{"formula": "Pd7Fe2", "sg": "No. 69", "case": "spins ferromagnetic", "xc": "r2SCAN", "magnetic moment [μB/atom]": 1.01}
{"formula": "palmierite-type Nb2Ba3O8", "case": "-0.5% biaxial strain in the (0001) plane", "xc": "PBEsol", "hole effective mass mh* harmonically averaged over directions [mₑ]": 1.480, "elastic strain energy [meV per atom]": 0.372, "mean biaxial stress (tension positive) [GPa]": -0.486}
{"formula": "SnFe2Zr", "sg": "No. 225", "case": "on the lattice of ZrRu2Sn", "xc": "r2SCAN", "near-Fermi-level density of states (DOS, window half-width ≈ 0.2 eV) [states/eV per atom]": 1.260, "average vF [10⁵ m/s]": 1.712, "spin polarization near EF [%]": -81.16, "maximum local spin moment [μB]": 2.662}
{"formula": "L12-ordered PtFe3", "case": "+3% uniaxial strain along [110]", "xc": "PBEsol", "remark": "doubtful: the cells may differ in a second way, such as a distortion that only some of them made, so their differences needn't come from the stated change", "near-Fermi-level density of states (DOS, window half-width ≈ 0.2 eV) [states/eV per atom]": 1.059}
{"formula": "C2H3InClN", "sg": "No. 11", "case": "at 0.5 GPa", "xc": "r²SCAN+D3(BJ)", "density ρ [g cm⁻³]": 2.680, "average distance from each atom to its closest neighbor [Å]": 1.456, "d_avg (In site to first-shell neighbours) [Å]": 2.482}
{"formula": "Ag2SiS3", "sg": "No. 14", "xc": "r2SCAN", "hole effective mass mh* harmonically averaged over directions [mₑ]": 1.681}
{"formula": "Bi5Ir2O12", "sg": "No. 12", "case": "+2.25% shear strain between [001] and [010]", "xc": "PBEsol", "near-Fermi-level density of states (DOS, window half-width ≈ 0.4 eV) [states/eV per atom]": 0.313, "elastic strain energy [meV per atom]": 0.967, "shear stress [GPa]": 0.957}
{"formula": "NbHfPb2O6", "sg": "No. 225", "xc": "SevenNet-0 (machine-learned potential)", "volume per atom [Å^3/atom]": 14.1}